First-principles data

* MgLaSiAs (P3̄m1): a learned potential, on a structure that the potential relaxed and DFT didn't mean atomic volume of the structure optimised with a machine-learned potential and not with DFT 22.79 A^3/atom, MLIP formation energy (MLIP-relaxed structure, no DFT relaxation) -0.974 eV per atom, MLIP energy above competing phases (MLIP-relaxed structure, no DFT relaxation) -13 meV/atom
* Bi₄Ni₃KAs (P6/mmm): r2SCAN meta-GGA average volume per atom 25 A^3/atom
* Ni₃LiH₄ (Pm3̄m): DFT (PBE) E_f -0.1 eV per atom
* CsAuCl3 (P2/m): rev-vdW-DF2 total magnetic moment per atom 0.0 Bohr magnetons per atom
* GaFeAs₂ (I4̄2d): HSE06 hybrid DFT computed bandgap 1.4 eV
* CdSbBr2 (P-3m1): HSE06 hybrid DFT computed bandgap 1.1 eV
* Zr2TaCN2 (R3m): r2SCAN meta-GGA average volume per atom 12 A^3/atom
* Mn₂KAsSe (I4mm): r2SCAN meta-GGA volumetric mass density 4.14 g/cm^3, cohesive energy 3.44 eV per atom
* Cs2HfCl6 (P-3m1), temperature: 300: Boltzmann equation in PET-MAD, on a structure that the potential relaxed and DFT didn't direction-averaged lattice thermal conductivity at room temperature from the phonon BTE with a machine-learning interatomic potential 0.45 W m-1 K-1, highest principal lattice thermal conductivity at room temperature from the Peierls–Boltzmann equation with a machine-learned force field 0.50 W m-1 K-1, κL along the lowest-κ direction at room temperature (MLIP, BTE) 0.35 W m-1 K-1, ratio of maximum to minimum directional lattice thermal conductivity at room temperature from the Boltzmann transport equation with a machine learning interatomic potential 1.44, average lattice thermal conductivity without isotope scattering at room temperature from the Boltzmann transport equation with a machine-learned interatomic potential 0.46 W m-1 K-1, avg. phonon linewidth/frequency (300 K, BTE, ML potential) 6.4 %
* KBa2SbS4 (Cm): the Wannier-Mott model (on r²SCAN's masses and permittivity) exciton Bohr radius (Wannier-Mott model) 7.8 Å, exciton binding energy in the hydrogenic Wannier model 0.206 eV
* Lu4NH4 (P-3m1), wavelength: 633, thickness: 10: DFT (PBE) CIELAB chroma C*ab 10, solar-weighted absorptance of a planar surface 55 %, daylight transmittance at a film thickness of 10 nm 59 %, hyperbolic bandwidth 0.09 eV, polarised reflectance contrast ΔR at 633 nm 13 points
* NaSbB₂O₆ (R3̄): HSE06 hybrid DFT computed bandgap 5.7 eV
* Ni₃LaH₆ (R3̄m): r2SCAN meta-GGA volumetric mass density 6.45 g/cm^3, ΔE vs. competing phases 226 meV/atom, cohesive energy 3.38 eV per atom, N(EF) 0.30 per eV per atom
* PbBaSe₂ (R3̄m): r²SCAN+rVV10 effective hole mass mh* along the direction of largest mass 0.69 mₑ, splitting between the top two valence bands at the VBM 0.60 eV, minimum interband spacing to the next-higher band over near-edge electron states 1.15 eV, minimum splitting between the top two valence bands near the VBM 0.49 eV, abs(Ec↑ − Ec↓) 0.00 eV, energy separation between the VBM and the opposite-spin valence band edge 0.00 eV
* RbSnCO₃F (P3m1): DFT (PBE) E_f -1.8 eV per atom
* CuLiCN₂ (Pccm): HSE06 hybrid DFT computed smallest valence-to-conduction band separation at the same k-point 3.76 eV